r²SCAN+U run on Mn2SiO5 (P-1, triclinic) finished: volumetric mass density = 4.37 g cm⁻³, energy relative to competing phases = 80 meV/atom
r²SCAN run on LiGdHfO4 (P21/m, monoclinic) finished: volumetric mass density = 7.38 g cm⁻³, energy relative to competing phases = 41 meV/atom, cohesive energy of the solid = 6.74 eV atom⁻¹
r²SCAN run on HgZnSe2 (Ibam, orthorhombic) finished: volumetric mass density = 6.87 g cm⁻³, cohesive energy of the solid = 2.24 eV atom⁻¹
r²SCAN+rVV10 run on MoGeBi (P4/nmm, tetragonal) finished: volumetric mass density = 10.04 g cm⁻³, energy relative to competing phases = 304 meV/atom, cohesive energy of the solid = 4.02 eV atom⁻¹, electronic density of states at the Fermi level N(EF) = 0.53 per eV per atom
r²SCAN+rVV10 run on CuInGe2P4 (P212121, orthorhombic) finished: volumetric mass density = 4.54 g cm⁻³, energy relative to competing phases = 20 meV/atom, cohesive energy of the solid = 3.81 eV atom⁻¹
r²SCAN run on Hf8N5 (P-4m2, tetragonal) finished: volumetric mass density = 13.42 g cm⁻³, energy relative to competing phases = 76 meV/atom, cohesive energy of the solid = 7.23 eV atom⁻¹, electronic density of states at the Fermi level N(EF) = 0.43 per eV per atom
r²SCAN+rVV10 run on ScGaTe2Se (Cmc21, orthorhombic) finished: volumetric mass density = 5.14 g cm⁻³, energy relative to competing phases = 46 meV/atom, cohesive energy of the solid = 4.04 eV atom⁻¹
r²SCAN+rVV10 run on Ag3PtSbTe4 (P21/c, monoclinic) finished: volumetric mass density = 8.49 g cm⁻³, energy relative to competing phases = 34 meV/atom, cohesive energy of the solid = 3.34 eV atom⁻¹, electronic density of states at the Fermi level N(EF) = 0.29 per eV per atom